Calculated properties

crystal, symmetry, method, result
Cs2NaMn(CN)6, P21/c, r²SCAN, absolute value of the nuclear quadrupole coupling constant of sodium 0.753 MHz; max. NQR freq. (Na) 0.398 MHz; main component V_zz of the EFG tensor at Mn 11.5 ×10²¹ V/m²; quadrupole asymmetry parameter for manganese 0.46; absolute value of the nuclear quadrupole coupling constant of manganese 91.4 MHz; max. NQR freq. (Mn) 26.4 MHz
tetragonal In2Sc3Zn, P4/mmm, r²SCAN, absolute value of the nuclear quadrupole coupling constant of indium 120 MHz; max. NQR freq. (In) 20.0 MHz
orthorhombic Hf2KN3, Cmcm, r²SCAN, absolute value of the nuclear quadrupole coupling constant of hafnium 641 MHz; max. NQR freq. (Hf) 137 MHz
orthorhombic NbNi2Pd3, Cmmm, r²SCAN, absolute value of the nuclear quadrupole coupling constant of nickel 13.0 MHz; max. NQR freq. (Ni) 6.50 MHz
hexagonal InN2NiTi4, P-6m2, r²SCAN, absolute value of the nuclear quadrupole coupling constant of indium 382 MHz; max. NQR freq. (In) 63.7 MHz; main component V_zz of the EFG tensor at N 0.01 ×10²¹ V/m²
hexagonal CGaTaV, P63mc, r²SCAN, absolute value of the nuclear quadrupole coupling constant of vanadium 0.486 MHz; max. NQR freq. (V) 0.104 MHz; main component V_zz of the EFG tensor at Ga -12.8 ×10²¹ V/m²; quadrupole asymmetry parameter for gallium 0.00; absolute value of the nuclear quadrupole coupling constant of gallium 53.0 MHz; max. NQR freq. (Ga) 26.5 MHz
rhombohedral BaBr2H6N2, R-3m, r2SCAN+rVV10, absolute value of the nuclear quadrupole coupling constant of nitrogen 3.47 MHz; max. NQR freq. (N) 2.61 MHz; main component V_zz of the EFG tensor at H 3.49 ×10²¹ V/m²; quadrupole asymmetry parameter for hydrogen 0.12; absolute value of the nuclear quadrupole coupling constant of hydrogen 0.241 MHz; max. NQR freq. (H) 0.188 MHz
trigonal CaCl6LaTl, P-31c, r2SCAN+rVV10, absolute value of the nuclear quadrupole coupling constant of chlorine 5.83 MHz; max. NQR freq. (Cl) 2.95 MHz